r2SCAN predicts that Pb7STe6 (C2/m) (+0.5% biaxial strain in the (001) plane) has an average electron effective mass of 0.21 m_0. HSE06 gives RaPtCl6 (#166) (remark: doubtful) an average electron effective mass of 0.60 m_0. PBEsol gives CdAuF5 (#2) ((001) in-plane biaxial strain of -0.75%) an average electron effective mass of 3.20 m_0. PBEsol predicts that Ge4RuP4 (#1) (remark: doubtful) has an average electron effective mass of 0.22 m_0. PBEsol+D3(BJ) gives Sr4PBiS (I4mm) (at 1 GPa) an average electron effective mass of 0.08 m_0. PBEsol predicts that Mg2SnO4 (C2/m) (+1.5% uniaxial strain along [100], other dimensions held) has an average electron effective mass of 0.29 m_0. HSE06 predicts that CsGeBiBr6 (#149) has an average electron effective mass of 0.67 m_0. r2SCAN predicts that keatite (SiO2) has an average electron effective mass of 0.53 m_0. Experimentally, SiO2 (amorphous) has an electron mass of 0.5 m_e (film, tunnelling effective mass, thermally grown thin oxide, Fowler-Nordheim tunnelling). r2SCAN predicts that ScAl2CNO (#166) has an average electron effective mass of 0.94 m_0. rVV10 gives C14H6Mn2O6 (P-1) (at 1.5 GPa) (remark: doubtful) an average electron effective mass of 5.94 m_0. rev-vdW-DF2 predicts that SnC2N2O2 (P-1) has an average electron effective mass of 1.98 m_0. r2SCAN+D3(BJ) predicts that NO (#14) (remark: doubtful: it relaxed to a cell whose proportions differ from the given one's by over 8%) has an average electron effective mass of 3.04 m_0. EV93 gives Mg2SnSiN4 (#121) (under an applied pressure of 3 GPa) an average electron effective mass of 0.26 m_0. LDA gives C11H17NS3 (P1) (remark: doubtful) an average electron effective mass of 5.91 m_0. PBEsol gives CaNbVO6 (#8) ([010]–[100] shear strain: +3%) (remark: doubtful) an average electron effective mass of 2.47 m_0. LAK predicts that ScPO4 (#180) has an average electron effective mass of 0.60 m_0. SG4 gives Cu6SnMoS8 (#216) ([110]–[001] shear strain: +3.6%) an average electron effective mass of 0.18 m_0. r2SCAN gives C13H16Ru (#19) (under an applied pressure of 4 GPa) an average electron effective mass of 3.49 m_0. WC gives Li2Ta2SeTe3 (#156) (under an applied pressure of 1 GPa) an average electron effective mass of 0.42 m_0. HSE06 gives Y3GaO6 (#36) (uniaxial strain ∥ [100]: +0.8%) an average electron effective mass of 0.46 m_0. HSE06 gives BaGa2Se2Te2 (#66) an average electron effective mass of 0.34 m_0. r2SCAN predicts that BeCdSnGeP4 (#82) has an average electron effective mass of 0.26 m_0. LAK predicts that a freestanding sheet of ScSb3Se4Te2 (uniaxial strain ε_yy = +1%, y in-plane and ⊥ shortest lattice vector) has an average electron effective mass of 0.22 m_0. LDA gives Ca3ZnO4 (Amm2) an average electron effective mass of 0.40 m_0. PBEsol predicts that CaGeO3 wollastonite has an average electron effective mass of 0.44 m_0. PBEsol gives BaAl2ZrO6 (#14) ((001) in-plane biaxial strain of +2.4%) an average electron effective mass of 0.45 m_0. PBEsol gives CsBiSSe (#160) ((0001) in-plane biaxial strain of -0.8%) an average electron effective mass of 0.19 m_0. HSE06 gives Mg5TeSe4 (Immm) (+2% biaxial strain in the (100) plane, other dimensions held) (remark: doubtful) an average electron effective mass of 0.28 m_0. rSCAN gives HP3-SiS2 an average electron effective mass of 0.51 m_0. LDA predicts that La2CoAlO6 (#148) has an average electron effective mass of 1.43 m_0. LDA gives ScCl3 (#14) (under an applied pressure of 8 GPa) an average electron effective mass of 2.20 m_0. r2SCAN predicts that Rb2SeCl6 (Fm-3m) has an average electron effective mass of 0.57 m_0.